Computed values

Within r2SCAN on r2SCAN+rVV10 geometries, an O atom (in C9H24HfN3O3; bonded to H and O; donating an H bond to O) of the adsorbed product of the step O-Hf(NEtMe)3* + O3 → O-Hf(NEtMe)2(NMeCHMe-OOOH)* (earlier: Hf(NEtMe)4 binds at O-H and loses NEtMe as HNEtMe) on surface-hydroxylated m-HfO2(-111) (2.3 OH_t and 2.3 OH_br per nm²) (surface concentration Γ = 0.76 nm⁻²) (remark: the product may have lower forms) is found to have a ground-state Bader charge of O of -0.57 e. An O atom (neighbours Zn at 1.89 Å (which has 4 O), Zn at 2.00 Å (4 O), Zn at 2.02 Å (4 O), In at 2.23 Å (6 O)) in InGaZnO4 (amorphous, quench rate = 270 K/ps) (pristine, quenched model 1, 1 eV broadening, energies calibrated against the measured ZnO peak) was studied in r2SCAN with half a core hole (remark: such values missed their lab check; a learned potential made the glass), where its O K-edge XANES onset energy at σ = 0.25 Mb equals 532.12 eV, its absorption-weighted mean photon energy ⟨E⟩ at the O K edge from 528 to 548 eV equals 538.67 eV, its photon energy of the 1st of 3 absorption maxima at the oxygen K edge equals 535.2 eV, its energy of the 2nd of 3 peaks in the O K-edge XANES equals 538.7 eV and its energy of the 3rd of 3 peaks in the O K-edge XAS spectrum equals 546.0 eV.